Computed values

Tl4PaNp3O12 in R-3 was studied in r²SCAN+U, where its electron occupation of the 2p subshell per oxygen atom equals 4.6 and its oxygen 2p band centre (filled states only, valence band top at zero) equals -2.82 eV.
PbGe4O9 (lead tetragermanate) in C2 was studied in r2SCAN, where its bulk modulus B equals 119 GPa.